First-principles data

Compound & System & Functional & Remark & Stable charge state at the VBM of amorphous InGa$_{3}$Zn$_{2}$O$_{8}$ [e] & Most stable charge state when E$_{F}$ lies at the CBM of a-InGa$_{3}$Zn$_{2}$O$_{8}$ [e] \\
\hline
V_O + 2 H near the a-Al$_{2}$O$_{3}$/a-InGa$_{3}$Zn$_{2}$O$_{8}$ interface & 1.2 Å into the amorphous Al2O3 from interface 1 & HISS & one site in one model; shallow levels aren't counted; the passivant doesn't stay bonded at the defect; includes a wider rearrangement of the stack; its depth differs with its charge & 4 & 2 \\